Q: What does r²SCAN+rVV10 give for the 180° domain wall parallel to (10-10) in Ga0.833In0.167N (wurtzite, P6_3mc) (zigzag IDB* wall, 1 random configuration, cell size 216 sites) (remark: not checked against measurements)?
A: The wall energy is 311 mJ/m² and the mean barrier for the wall to move one step, held flat is 555 mJ/m².

Task: estimate the rev-vdW-DF2 result for *Rh(CH3)(CO)2 + *H → *Rh(CO)2 + *CH4 on Rh(211).
Answer: Rh-C distance in the transition state (breaking bond) 2.23 Å, C-H distance in the transition state (forming bond) 1.59 Å, magnitude of the transition state's imaginary frequency (rigid slab) 775 cm-1, net Bader charge on the adsorbate in the transition state -0.23 e and zero-point correction to the forward barrier 0.03 eV

Task: estimate the LAK on r²SCAN geometries result for a Zn atom (bonded to 4 O; 3.85 Å from the defect) at an O vacancy (charge +2; the missing O was bonded to 1 In, 1 Ga and 2 Zn; nearest metals Zn at 2.1 Å, Zn at 2.1 Å, In at 2.4 Å, Ga at 2.6 Å and In at 3.0 Å) in a-InGaZnO (In:Ga:Zn = 2:1:3) (remark: such values missed their lab check; a learned potential made the glass).
Answer: quadrupole coupling C_Q of ⁶⁷Zn 9.1 MHz

Q: What does HSE06 give for interstitial H near the interface of amorphous SiO2 on amorphous InGaZnO4 (1.9 Å into the amorphous InGaZnO4 from interface 2, bonded to 1 O at charge +1, bonded to 1 Zn at charge -1) (remark: one site in one model)?
A: The net spin moment (charge state -1) is 0.00 μB, the length of the H atom's shortest bond, to Zn (charge state -1) is 1.576 Å and the intrinsic atomic orbital (IAO) charge of the H atom (charge state -1) is -0.48 e.

Q: What does ωB97M(2)//PBE0-D3(BJ) give for the gas-phase reaction V(NHMe)4 → VH(NHMe)3 + HN=CH2 (remark: not checked against measurements; the saddle lies below the separated products)?
A: The activation enthalpy at 298 K (one step) is 180.4 kJ/mol.

Q: What does r²SCAN give for the Frank partial bounding an extrinsic stacking fault in SZn (F-43m, cubic) (partial with b = 1/3⟨111⟩ bounding a (111) stacking fault, ξ ∥ ⟨110⟩, lowest-energy core of those found, dipole supercell with cores 19 Å apart) (remark: not checked against measurements)?
A: The shortest Zn-S bond (at the S core) is 2.27 Å, the longest Zn-S bond (at the S core) is 2.45 Å and the S-S bond length (at the S core) is 2.07 Å.

Task: estimate the ωB97M-V//ωB97X-D3(BJ) result for the gas-phase dissociative ionization e⁻ + ZrO(OH)2 → ZrO(OH)⁺ + OH + 2 e⁻ (remark: not checked against measurements).
Answer: thermochemical threshold energy at 0 K 11.93 eV

Task: estimate the PBEsol ΔSCF on r²SCAN+rVV10 geometries result for a surface Ru atom (bonded to 9 Ru, and to I of the adsorbate; 1.2 Å below the adsorbate-free surface's top heavy atom; one of 3 alike) beside reacted SiH2I2 (split into HISi (on O and Ru), H (on Ru) and I (on Ru)) on Ru(0001), with a quarter layer of O in hcp hollows (2×2) (coverage 0.99 per nm²) (remark: its lab check passed, but had no case like this; other products may be lower).
Answer: core-level Ru 3d5/2 binding energy (from the Fermi level, calibrated to one measured line) 279.71 eV and core-level Ru 3d5/2 binding-energy shift (relative to the substrate's own line) -0.28 eV

Q: What does harmonic transition-state theory on r²SCAN+rVV10//rev-vdW-DF2 give for the reaction Al(C2H5)(hfac)* → Al(C2H5)* + hfac* on Al-terminated θ-CuAl2(001) (hfac: hexafluoroacetylacetonate) (remark: the same calculation in rev-vdW-DF2 missed its lab check on barriers; no saddle was found on the path)?
A: The log10 of the forward rate constant in s⁻¹ (200 °C) is 1.3, the log10 of the forward rate constant in s⁻¹ (300 °C) is 3.6 and the log10 of the forward rate constant in s⁻¹ (400 °C) is 5.3.

Task: estimate the LAK on r²SCAN geometries result for an O atom (bonded to 1 Ga and 2 Zn; 3.40 Å from the defect) at interstitial H (charge -1; as a hydroxyl; nearest metals Zn at 2.4 Å, Zn at 2.4 Å, Zn at 2.6 Å, Zn at 2.6 Å and Zn at 2.7 Å) in amorphous gallium-zinc oxide (1:5 Ga:Zn) (remark: such values missed their lab check; a learned potential made the glass; metals trap two of the electrons, and in HSE06 such forms are almost never as stable as charge +1; includes a lasting rearrangement of the glass).
Answer: quadrupole coupling C_Q of ¹⁷O -4.40 MHz

Task: estimate the unimolecular rate theory on ωB97M-V//PBE0-D3(BJ) result for gaseous Ir(CH2CHCH2)(CO)3 (10 Pa in a N2 background of 100 Pa) (remark: this method missed its lab check on main-group rates).
Answer: log10 of an upper bound on the total one-step unimolecular decomposition rate in s⁻¹ (100 °C) 5.4, log10 of an upper bound on the total one-step unimolecular decomposition rate in s⁻¹ (200 °C) 6.3, log10 of an upper bound on the total one-step unimolecular decomposition rate in s⁻¹ (300 °C) 6.6 and log10 of an upper bound on the total one-step unimolecular decomposition rate in s⁻¹ (400 °C) 6.7

Task: estimate the B2GP-PLYP-D3(BJ)//ωB97X-D3(BJ) result for gaseous HfI2 (name: hafnium diiodide).
Answer: electronic energy of the triplet relative to the singlet 0.26 eV

Task: estimate the transition-state theory on r²SCAN+rVV10 result for the reaction HfCpCl3 → Hf(C5H5)Cl2* + Cl* (HfCpCl3 = trichloro(cyclopentadienyl)hafnium) at a full inhibitor layer of bis(dimethylamino)dimethylsilane (bound by SiMe2(NMe2)2 → SiC4H12N* + C2H6N*; 1.3 per nm²) on bare W(110) (1.48 nm² cell, gas at 10 Pa) (remark: not checked against measurements; with estimated vibrations).
Answer: log10 of the prefactor of the reaction from the adsorbed state in s⁻¹ (250 °C) 12.2 and log10 of the rate constant of the reaction from the adsorbed state in s⁻¹ (250 °C) 0.2

Q: What does B2GP-PLYP-D3(BJ)//ωB97X-D3(BJ) give for the gas-phase dissociative ionization e⁻ + GeO → Ge + O⁺ + 2 e⁻ (remark: not checked against measurements; an atom's spin-orbit lowering may be too small)?
A: The thermochemical threshold energy at 0 K is 20.44 eV.

Q: What does a mean-field microkinetic model on rev-vdW-DF2 (worse than guessing on published processes) give for thermal ALD of NiSi on Ni/Si-terminated NiSi(111) from Ni(CO)4, then SiH3Cl (doses: 10 Pa for 2 s then 100 Pa for 10 s, with 5 s purges) (remark: this model missed its lab check; growth from the precursor alone may be false; the model has no sink for the precursor's carbon, so any that stays limits growth; unlimited, CVD-like growth from an endless supply of gas, off the film's composition, with solid C favoured)?
A: The net Ni growth per cycle (300 °C) is 0.91 atoms/nm², the net Si growth per cycle (300 °C) is 0.010 atoms/nm², the net Ni growth per cycle (400 °C) is 22 atoms/nm² and the net Si growth per cycle (400 °C) is 0.081 atoms/nm².

Task: estimate the LAK ΔSCF on r²SCAN geometries result for an In atom (neighbours O at 2.06, 2.09, 2.12 and 2.22 Å; H at 1.82 Å; nearest metal In at 3.20 Å; 1.82 Å from the defect) at an O vacancy holding two H (charge 0; as one H on metal and a hydroxyl; the missing O was bonded to 3 In; nearest metals In at 2.0 Å, In at 2.1 Å, In at 2.3 Å, Zn at 3.0 Å and Zn at 3.2 Å) in amorphous InGaZnO4 (remark: not checked against measurements; a learned potential made the glass; it may ionize in a larger cell; includes a lasting rearrangement of the glass).
Answer: core-level In 3d binding-energy shift (relative to its element's mean in the defect-free film) -0.14 eV

Task: estimate the HSE06 result for La substituting for Hf in monoclinic HfO2 (P2_1/c, monoclinic) (charge +1, spin 1, about C1 symmetry, nucleus: Hf with 7 O at 2.02 to 2.29 Å, 3.92 Å from the atom with the most spin) (remark: a lower, rearranged state exists).
Answer: net spin on the atom (in its Voronoi cell) 0.005 electrons, net p spin on the atom (in its PAW sphere) 0.002 electrons and net d spin on the atom (in its PAW sphere) 0.002 electrons

Task: estimate the harmonic transition-state theory on RPBE//rev-vdW-DF2 result for SiCl2N(CH3)2(ads) → SiClN(CH3)2(ads) + Cl(ads) on Si-terminated PtSi(011) (axes b < a < c).
Answer: log10 of the forward rate constant in s⁻¹ (200 °C) 6.0, log10 of the forward rate constant in s⁻¹ (300 °C) 7.3, log10 of the forward rate constant in s⁻¹ (400 °C) 8.2 and log10 of the backward rate constant in s⁻¹ (300 °C, per site at unit coverages) 3.1

Q: What does r²SCAN with HSE06 band edges give for Sr substituting for Ti in anatase O2Ti (I4_1/amd, tetragonal) (growth conditions chosen to minimise the dopant's formation energy, chemical potentials of -6.16 eV (Sr) and -7.8 eV (Ti) referenced to the elements) (remark: not converged with the cell's size; not checked against measurements)?
A: The formation energy with Fermi level at valence band top (charge 0) is 5.42 eV, the formation energy with Fermi level at valence band top (charge -2) is 8.38 eV and the formation energy with Fermi level in mid gap is 4.74 eV.

Q: What does r²SCAN give for Pca2₁ Hf0.5Zr0.5O2 with 3.12% Ta on cation sites and 1.56% N on anion sites (zero external stress, random alloy modelled by one Zr16Hf15TaO63N SQS) (remark: not checked against measurements)?
A: The Hill bulk modulus is 213 GPa and the Hill shear modulus is 112 GPa.

Q: What does HSE06 on r²SCAN geometries give for a Zn atom (neighbours O at 1.90, 1.96 and 1.99 Å; nearest metal Zn at 2.64 Å; 1.96 Å from the defect) at an O vacancy (charge +1; the missing O was bonded to 4 Zn; nearest metals Zn at 1.9 Å, Zn at 2.0 Å, Zn at 2.8 Å, Zn at 2.9 Å and Zn at 3.2 Å) in amorphous In-Ga-Zn oxide (In:Ga:Zn = 1:3:6) (remark: not checked against measurements; a learned potential made the glass; the isotropic part lacks core polarization; this form is never the stable one in HSE06)?
A: The isotropic ⁶⁷Zn hyperfine coupling is 251 MHz, the principal ⁶⁷Zn hyperfine value (smallest in size) is 240 MHz, the principal ⁶⁷Zn hyperfine value (middle in size) is 243 MHz and the principal ⁶⁷Zn hyperfine value (largest in size) is 269 MHz.

Task: estimate the detailed balance with unit sticking on optB88-vdW//rev-vdW-DF2 result for Ta(CH3)3Cl2* on the N-terminated ε-TaN(10-11) surface (remark: the same calculation in rev-vdW-DF2 missed its lab check on binding energies; some starts fell apart, so it may be short-lived).
Answer: log10 of the desorption rate constant in s⁻¹ (200 °C) -16.5, log10 of the desorption rate constant in s⁻¹ (300 °C) -10.1 and log10 of the desorption rate constant in s⁻¹ (400 °C) -5.6

Task: estimate the r²SCAN ΔSCF result for an O atom (bonded to 3 Al at 1.78 to 1.88 Å; 5.2 Å into the amorphous Al2O3 from the electrode's outer plane) in a stack of amorphous Al2O3 between W(110) electrodes (remark: atoms' shifts narrowly missed their lab check; one small model of the interface; the stack has a lower, rebuilt form; the shift's zero is unsure by a few tenths of an eV).
Answer: core-level O 1s binding-energy shift (relative to the mean line 3 to 5.5 Å from the metal in the amorphous Al2O3) 0.63 eV

Q: What does r²SCAN+rVV10//rev-vdW-DF2 give for the loss of one H atom from adsorbed CH3CHCH2 to the Mo(111) surface, leaving CH2CHCH2* and H* (remark: not checked against measurements)?
A: The reaction energy (each species adsorbed separately) is -0.35 eV.